compound & space group & case & theory & remark & result \\
\hline
trigonal C₂SiZr & P3m1 & N_C (site 2 of 6), 1 of 24 replaced & DFT-r2SCAN & doubtful & M_tot per cell 0.923 μB \\
monoclinic Ge₂N₈SiSn₃ & Pm & Bi_Sn (site 3 of 3), 1 of 9 replaced & DFT-r2SCAN & - & M_tot per cell 1 μB; maximum site-projected spin moment 0.244 μB \\
GeSi3O8 & Cmmm & neutral Si vacancy (site 1 of 2), 24-atom cell & DFT-PBEsol & doubtful: the moment doesn't fit the electron count, so bands are partly filled on this k-mesh & M_tot per cell 3.657 μB; maximum site-projected spin moment 0.444 μB \\
In3P2As & P3m1 & neutral As vacancy, 24-atom cell & PW91 & doubtful: the moment doesn't fit the electron count, so bands are partly filled on this k-mesh & M_tot per cell 0.530 μB; maximum site-projected spin moment 0.101 μB \\
LaYNb2O8 & C2 & neutral Y interstitial, 24-atom cell & DFT-r2SCAN & doubtful & M_tot per cell 0.001 μB; maximum site-projected spin moment 0.001 μB \\
3C-carborundum & - & neutral Liᵢ, supercell size: 32 atoms & DFT-r2SCAN & doubtful: the moment doesn't fit the electron count, so bands are partly filled on this k-mesh & M_tot per cell 0.778 μB; maximum site-projected spin moment 0.011 μB \\
rhombohedral Ga₅NP₄ & R3m & neutral V_P (site 3 of 4), supercell size: 30 atoms & DFT-HSE06 & doubtful & M_tot per cell 0.500 μB; maximum site-projected spin moment 0.106 μB \\
C (carbon) & - & N_C in a sheet, 1 of 32 replaced & PBE+D4 & doubtful: the moment doesn't fit the electron count, so bands are partly filled on this k-mesh & M_tot per cell 0.555 μB; maximum site-projected spin moment 0.068 μB \\
rhombohedral CuCrS₂ (copper chromium disulfide) & R3m & neutral Sᵢ, supercell size: 28 atoms & DFT-r2SCAN & - & M_tot per cell 21 μB; maximum site-projected spin moment 2.760 μB \\
rhombohedral MnSe (manganese monoselenide) & R3̄m & neutral V_Mn, supercell size: 28 atoms & DFT-PBEsol & doubtful: the moment doesn't fit the electron count, so bands are partly filled on this k-mesh & M_tot per cell 4.107 μB; maximum site-projected spin moment 3.954 μB \\
trigonal Si₁₁Sn & P3m1 & P_Si (site 7 of 11), 1 of 44 replaced & B3LYP & doubtful & M_tot per cell 0.500 μB; maximum site-projected spin moment 0.008 μB \\
orthorhombic Cs₂S₃ (dicesium trisulfide) & Cmc2₁ & As_S (7-fold site), doped with 16.7% arsenic & DFT-PBEsol & - & M_tot per cell 1 μB; maximum site-projected spin moment 0.211 μB \\
trigonal Al₄As₅Ga₂P & P3m1 & Hg_Ga (site 1 of 2), doped with 12.5% mercury & DFT-PBEsol & doubtful: the moment doesn't fit the electron count, so bands are partly filled on this k-mesh & M_tot per cell 0.556 μB; maximum site-projected spin moment 0.068 μB \\
rock-salt strontium monoxide & - & Cl_O, 1 of 16 replaced & DFT (LDA) & doubtful: the moment doesn't fit the electron count, so bands are partly filled on this k-mesh & M_tot per cell 0.760 μB; maximum site-projected spin moment 0.013 μB \\
hexagonal FH₄N & - & neutral V_H (site 2 of 2), supercell size: 36 atoms & DFT-r2SCAN & - & M_tot per cell 1.001 μB \\
anatase-type SnO2 & I41/amd & N substituting for O, 1 in 20 & DFT-r2SCAN & - & M_tot per cell 1 μB; maximum site-projected spin moment 0.731 μB \\
triclinic CO₄Si & P1 & Al_C (site 1 of 2), 1 of 4 replaced & DFT-PBEsol & - & M_tot per cell 1 μB; maximum site-projected spin moment 0.108 μB \\
TiVO3 & R-3 & Hf substituting for V, 1 in 8 & DFT-PBEsol & - & M_tot per cell 1.008 μB; maximum site-projected spin moment 1.528 μB \\
monoclinic Al₂BGaN₄ & Pm & neutral V_B, supercell size: 32 atoms & r2SCAN+rVV10 & - & M_tot per cell 0.999 μB; maximum site-projected spin moment 0.276 μB \\
corundum-type dirhodium trioxide & - & Ni_Rh, 1 of 16 replaced & vdW-DF-cx & - & M_tot per cell 1.06 μB; maximum site-projected spin moment 0.974 μB \\
Ge5SiN8 & Pm & In substituting for Ge (site 3 of 5), 10% In & DFT (LDA) & doubtful: the moment doesn't fit the electron count, so bands are partly filled on this k-mesh & M_tot per cell 0.700 μB; maximum site-projected spin moment 0.232 μB \\
tetragonal ordered Sn₀.₅Si₀.₅O₂ & I4₁/amd & Ta_Sn, doped with 25% tantalum & SCAN & doubtful & M_tot per cell 0.333 μB; maximum site-projected spin moment 0.073 μB \\
trigonal ordered Mg₀.₂₅Zn₀.₇₅O & P3m1 & neutral V_Mg, supercell size: 32 atoms & DFT (LDA) & doubtful: the moment doesn't fit the electron count, so bands are partly filled on this k-mesh & M_tot per cell 1.494 μB; maximum site-projected spin moment 0.269 μB \\
tetragonal ordered Hf₀.₅Zr₀.₅O₂ & P4̄m2 & neutral V_Hf, supercell size: 24 atoms & DFT-PBE & - & M_tot per cell 4 μB; maximum site-projected spin moment 0.766 μB \\